DFT results

Formula, Symmetry, System, Functional, Remark, Result
TiV2Mn, Immm, "neutral Mn vacancy, 36-atom cell, from the pure elements", PET-OMat-S (machine-learned potential), -, formation energy 2.4 eV
ScNiZn₃, #221, -, optB86b-vdW, -, density of states within about 0.4 eV of the Fermi level 0.571 states/eV per atom
monoclinic aluminium niobate, -, "Ni_Al center, site fraction 1/6", GGA-PBEsol, -, net spin moment of the cell 1 μB; largest spin moment on one atom 0.744 μB
CrAl, #62, "neutral Al_Cr center (next to 10 Al and 4 Cr), 32-atom simulation cell, Al-rich chemical potentials", mBEEF, doubtful: it includes the strain energy of another functional's geometry, formation energy 0.6 eV
Sc₂Sb₂SeS₅, #6, -, rVV10, -, formation energy -1.2 eV per atom
Pt5Ag, Cmmm, "(010) surface, 11.8 Å film", HSE, doubtful: it includes the strain energy of another functional's geometry, surface energy 2.0 J/m²
CoIn, #191, "Ga_In center (site 2 of 2), site fraction 1/18", GGA-PBEsol, -, density of states within about 0.4 eV of the Fermi level 1.088 states/eV per atom; spin polarisation near the Fermi level -59.08 %; net spin moment of the cell 15.28 μB; largest spin moment on one atom 0.934 μB
CrMn₂Ni, #123, "(110) surface plane, film 8.2 angstroms in thickness", optB88-vdW, doubtful, net magnetic moment 1.1 μB per atom